First-principles data

With DFT (PBEsol), we obtain for WMo2AlN4 (tungsten molybdenum aluminum nitride) in P3m1, #156 an average DOS within approximately ±0.4 eV of the Fermi level of 0.562 states/eV per atom.
Calculations on a (100) film of BaAl2S4 (about 8 Å thick (on the ordered crystal's own axes), with Se for the outermost S) with HISS yield a calculated Eg (direct) of 4.603 eV.